DFT results

According to r²SCAN+rVV10, a (301) slab of tetragonal La8Sn5Bi (I-4) has a surface energy of 1.05 J/m².
According to r2SCAN, a (111) slab of orthorhombic LaGeBi (Cmcm) has a surface energy of 0.66 J/m².
According to r2SCAN, a (10-12) slab of hexagonal Sc2BiSe (P-6m2) has a surface energy of 0.82 J/m².
At the r2SCAN level, a (010) slab of orthorhombic ScGa15Mo8O48 (Fmm2) shows a surface energy of 0.73 J/m².
At the r2SCAN level, a (001) slab of orthorhombic Hf4BN2 (Cmcm) shows a surface energy of 2.27 J/m².
According to r2SCAN, a (010) slab of monoclinic YGa7Al24N32 (Cm) has a surface energy of 2.31 J/m².
At the r2SCAN level, the (321) surface of Y4Sb3 (I-43d) shows a surface energy of 0.97 J/m².
According to r2SCAN, a (111) slab of tetragonal LiRh2Si2 (P4/mbm) has a surface energy of 1.46 J/m².